Calculated properties

crystal & method & interlayer binding energy per unit area [meV Å⁻²] & vertical distance between the layers [Å] & interface dipole energy [eV] \\
\hline
MoTeSe on HfSSe & r2SCAN+rVV10 & 15.7 & 3.48 & -0.0334 \\
Bi2Te3 on phosphorene & r2SCAN+rVV10 & 16.7 & 3.48 & -0.0457 \\
WSeS/Mo0.5W0.5S2 bilayer & r2SCAN+rVV10 & 17.7 & 3.41 & -0.0152 \\
WSSe on HfS2 & r2SCAN+rVV10 & 15.9 & 3.45 & -0.0713 \\